Compound	Space group	Case	Functional	Result	measured
GeSiO4	I-4m2	-	rigid-ion Morse (force field)	average volume per atom 10 Å^3/atom	-
PdIr3GeSi	Pmma	-	PBE	electronic DOS in a window of about ±0.4 eV centered on the Fermi energy 0.567 states/eV per atom	-
L12 MgAg3	Pm-3m	(001) plane strained biaxially by +1.5%	MACE-MPA-0 (machine-learned potential)	lowest zone-center optical phonon frequency (negative if imaginary) 85.91 cm-1	-
rutile HfO2	-	(001) plane strained biaxially by -1%	PBE	computed minimum direct energy gap 3.967 eV	unstrained HfO2 (phase not stated): smallest direct gap 5.9 eV